free-standing (111) slab of monoclinic (P21/c) Hf0.5Zr0.5O2 with 5 cation layers, layer-by-layer Hf/Zr alternation, 1 O per surface exchanged for Cl (2 Cl per O) in a 49 Å² cell; r2SCAN+rVV10 (remark: not checked against measurements; the k-mesh can miss a band edge); VBM depth below the mean vacuum level of the two faces 7.63 eV; electron affinity averaged over both surfaces 3.90 eV; calculated band gap (counting any surface states) 3.7 eV